First-principles data

HSE06 hybrid DFT gives N in place of O in the a-SiO$_2$ stack between TaN(001) electrodes, with an added 4.0 O/nm² (in the a-SiO$_2$ dielectric, 9.5 Å from the terminating plane of the electrode at interface 1, first shell of 2 Si, density per area 8.0×10¹³ cm⁻²) (remark: one site in one model) a distance from the N atom to its nearest bonded neighbour, Si of 1.610 Å.